Calculated properties

thermal ALD of Co on Co(0001) from Co(tmeda)Cl2, then N2O, doses: 10 Pa for 2 s then 100 Pa for 10 s, with 5 s purges, tmeda: tetramethylethylenediamine by a mean-field microkinetic model on optB88-vdW//rev-vdW-DF2 (worse than guessing on published processes) (remark: this model missed its lab check; the model has no sink for the precursor's carbon, so any that stays limits growth; no growth of Co, with solid Co3O4 favoured; that may be false, as this functional puts deposition too far uphill) => net Co growth per cycle at 200 °C 0.00 atoms/nm², net Co growth per cycle at 300 °C 0.00 atoms/nm², net Co growth per cycle at 400 °C 0.00 atoms/nm²